DFT-PBEsol gives IrNi₅ (P-62m) a net moment of 0.64 μB/atom.

DFT-HSE06 gives CeCu2In (Fm-3m) a net moment of 0.26 μB/atom.

DFT-r2SCAN gives NdCuSi (P6₃/mmc) a net moment of 1.03 μB/atom.

DFT-r2SCAN predicts that a (101) slab of GdFe₂B₂ (I4/mmm) (10.0 Å film) (remark: doubtful: this method may have relaxed the cell to another structure than the given one) has a net moment of 1.99 μB/atom.

DFT-r2SCAN predicts that a (001) film of Ba2CuP2O8 (about 13 Å thick, with Se for the outermost O) has a net moment of 0.08 μB/atom.

r2SCAN+D3(BJ) predicts that a (001) slab of K₂IrO₄ (C2/m) (11.6 Å film) has a net moment of 0.14 μB/atom.

OFR2 gives Mn₂Co₄ZnIn (P4/mmm) a net moment of 1.03 μB/atom.

DFT-HSE06 gives a (100) slab of SrMoNiP₂ (I-4m2) (3.9 Å film) a net moment of 0.40 μB/atom.

HSE12 gives MgFe₂ (P6₃/mmc) a net moment of 1.79 μB/atom.

DFT-HSE06 predicts that a (010) slab of HfMnO₄ (P2/c) (10.3 Å film) (remark: not the ground state) has a net moment of 0.50 μB/atom.

MS1 predicts that V₂Fe₃S₄ (Cm) (remark: doubtful) has a net moment of 0.45 μB/atom.

DFT-HSE06 predicts that CrCuMn₂O₄F₄ (Immm) has a net moment of 0.92 μB/atom.

DFT-r2SCAN predicts that a (11-20) slab of CoNi₃Cu₄ (R3m) (3.7 Å film) has a net moment of 0.53 μB/atom.

DFT-PBEsol gives a (110) slab of Mn₂FeAl₃ (P4/mmm) (6.0 Å film) a net moment of 1.11 μB/atom.

DFT-r2SCAN predicts that a (11-20) slab of Co₂AgCu (R3m) (7.8 Å film) has a net moment of 0.95 μB/atom.

N12-SX gives a (110) slab of MgVO₃ (Cmcm) (18.6 Å film) a net moment of 0.20 μB/atom.

HISS gives a (100) slab of HfNi₈ (I4/mmm) (7.6 Å film) a net moment of 0.58 μB/atom.

DFT-HSE06 gives Nb2RuCo3 (P63/mmc) a net moment of 0.99 μB/atom.

DFT-HSE06 predicts that a (100) slab of YFe₄Si₂ (P4₂/mnm) (10.5 Å film) has a net moment of 1.38 μB/atom.

DFT-r2SCAN gives a (110) slab of Zr₂FeIn (P4/mmm) (11.1 Å film) a net moment of 0.16 μB/atom.

HSEsol gives a (11-20) slab of FeCo₃Pd₂ (P3m1) (6.5 Å film) a net moment of 1.67 μB/atom.

DFT-PBEsol predicts that EuFCl (P4/nmm) has a net moment of 2.33 μB/atom.

DFT-PBEsol gives a (010) slab of Co₄PdNi₃ (C2/m) (3.8 Å film) a net moment of 1.26 μB/atom.

LDA+SOC gives Mn₅Co (Cmmm) a net moment of 0.00 μB/atom.